Compound; System; Method; Remark; Result
clean (2×2)-reconstructed GaN(0001) with gallium adatoms; neutral Be atom on Ga's site, 1.05 nm² cell; r²SCAN+rVV10; the polar slab has an unscreened field; "mean length of the Be atom's bonds to the host (in an adatom's place) 2.27 Å; mean length of the Be atom's bonds to the host (in the top atomic layer (a threefold site)) 1.71 Å; average Be–host bond length for Be in the third atomic layer 1.83 angstrom; mean length of the Be atom's bonds to the host (in the fifth atomic layer) 1.82 Å"
unsupported 8-cation-layer HfO2 (100) slab cleaved from the tetragonal P42/nmc phase; indexed on a 3.6 × 3.6 × 5.2 Å cell, with 1 × (O replaced by NH) on each face per 37 Å² cell; r²SCAN+rVV10; "not checked against measurements; the film left that phase as it relaxed, and what it became depends on the search; sensitive to the arrangement of H; the k-mesh can miss a band edge"; "mean ionization potential (IP) of the top and bottom surfaces 5.29 eV; E_vac − E_CBM averaged over both faces 1.42 eV; computed energy band gap (counting any surface states) 3.87 eV"